Calculated properties

AlB2-type TiB2 [P6/mmm], -2.25% uniaxial strain along [11-20] / DFT-r2SCAN / lowest zone-centre optic mode frequency (negative when imaginary): 514.6 1/cm
K4OBrI [I4mm] / DFT-HSE06 / computed band gap: 2.3 eV
MgMnPt<sub>4</sub>Au<sub>2</sub>N<sub>2</sub> [I4/mmm, #139] / DFT-HSE06 (remark: not the ground state) / cell volume per atom: 14 A^3/atom
NiSi2 [Fm-3m], -2.25% biaxial strain in the (110) plane / PBEsol+DMFT / max. long-lived d moment (PM state): 0.028 μB / instantaneous d-shell moment (maximum over sites): 0.970 μB / quasiparticle mass renormalization: 1.057
delta-AuSn [P63/mmc], +1% uniaxial strain along [0001], other dimensions held / DFT-r2SCAN / average DOS within approximately ±0.2 eV of the Fermi level: 0.320 states/eV per atom / average v<sub>F</sub>: 12.01 10⁵ m/s
ScGaAl<sub>2</sub>N<sub>4</sub> [P-42m, #111], -3% uniaxial strain along [001] / WC / computed band gap: 2.9 eV
PdAl<sub>2</sub> [Fm-3m, #225], +1.2% biaxial strain in the (001) plane / LAK / computed band gap: 0.0 eV
SrCaAu2P2 [Imm2] / r²SCAN+SOC / formation energy per atom: -1.0 eV per atom
Hf2SeS [Imma] / BEEF-vdW / cell volume per atom: 19 A^3/atom
Pt<sub>3</sub>TeS<sub>3</sub>Se<sub>2</sub> [P3m1, #156] / HSE06+D3(BJ) / formation energy per atom: -0.5 eV per atom
Al2CS [I-42d] / DFT-HSE06 / computed band gap: 2.5 eV
TiMoAl [P63/mmc], on the lattice of TiNbAl / DFT-HSE06 / computed band gap: 0.0 eV
spinel nickel germanate, at 12 GPa / rigid-ion Morse (force field) / lowest zone-centre optic mode frequency (negative when imaginary): 180.9 1/cm
Be<sub>4</sub>TeO<sub>3</sub> [P-43m, #215] / WC (remark: doubtful: it includes the strain energy of another functional's geometry) / formation energy per atom: -1.5 eV per atom
Ba4Mg2BiAsSb2 [Pm] / DFT-HSE06 / formation energy per atom: -1.0 eV per atom
ZnCdInPN<sub>4</sub> [Pc, #7] / AM05 (remark: doubtful: it includes the strain energy of another functional's geometry) / formation energy per atom: -0.2 eV per atom
half-Heusler HfPtGe [F-43m], +3.6% uniaxial strain along [001], other dimensions held / DD-PBE0 / computed band gap: 1.1 eV
TlCdInI<sub>5</sub>Br [P1, #1] / DFT-HSE06 / average distance from I to its 2 nearest neighbors: 2.958 Å
TlHfS<sub>2</sub>Cl [P2<sub>1</sub>/m, #11], -1.5% uniaxial strain along [010] / OFR2 / E(ε) − E(0): 1.800 meV atom⁻¹ / longitudinal stress in uniaxial tension (+) or compression (−): -1.342 GPa
MgPd<sub>5</sub> [Cmmm, #65], +1.2% biaxial strain in the (001) plane / PET-MAD-S 1.6 (machine-learned potential) (remark: without LO-TO splitting) / highest-frequency Γ mode without LO–TO splitting: 262 1/cm
RbKAlF<sub>5</sub> [Pmmm, #47], +1.5% shear strain between [010] and [100] / DFT-PBEsol / computed band gap: 6.5 eV
RuCu3 [P-6m2] / MACE-MPA-0 (machine-learned potential) / lowest zone-centre optic mode frequency (negative when imaginary): 78.89 1/cm
InAlSSe [Pm] / rVV10 / bulk modulus B<sub>0</sub>: 31 GPa
Ta<sub>3</sub>Mn [Cmmm, #65] / DFT-r2SCAN / cell volume per atom: 16 A^3/atom